Co replacing Pd (CoPd) in orthorhombic Pd1 Sn5 (Fmmm) (sublattice concentration 1/4) was studied in DFT (LDA) (remark: doubtful: it includes the strain energy of another functional's geometry), where its ΔE_sub equals 1.07 eV.
Within DFT-HSE06, monoclinic Ca1 Ir1 Ni1 (C2/m) is found to have a DOS near EF (about ±0.4 eV) of 0.467 states/eV per atom.
tetragonal potassium manganese chloride (KMnCl3) (I4/mcm) was studied in PBEsol+DMFT, where its largest long-lived d-shell local moment in the paramagnetic state equals 4.836 μ_B and its maximum equal-time d-shell moment equals 4.852 μ_B.
Within vdW-DF2, the (11-20) surface plane of trigonal Cd2 Mg2 S3 Te1 (P3m1) (d_slab = 8.4 Å) (remark: doubtful: it includes the strain energy of another functional's geometry) is found to have a surface energy per unit area of 0.34 J/m2.
TaMoRh8 (Cmmm) was studied in DFT-PBEsol, where its DOS near EF (about ±0.4 eV) equals 1.126 states/eV per atom, its isotropic shear modulus μ (Hill approximation) equals 145.1 GPa, its E_Hill equals 371.5 GPa, its highest Γ-point phonon frequency of the simulation cell equals 244.3 1/cm, its alloy formation enthalpy from the I4/mmm parent compounds MoRh4 and TaRh4 equals -11.30 meV per atom and its ν (Hill average) equals 0.280.
Within MACE-MPA-0 (machine-learned potential), a neutral Mg vacancy (site 4 of 5) in CaMg14Hf (P4/mmm) (32-atom cell, from the pure elements) is found to have an E_form of 1.25 eV.
Within DFT-HSE06, a sheet of TiSe2 is found to have an E_vac − E_CBM of 5.20 eV.
orthorhombic Cd1 Cu2 Se4 Si1 (Aem2) was studied in r2SCAN+SOC, where its DOS near EF (about ±0.4 eV) equals 0.250 states/eV per atom.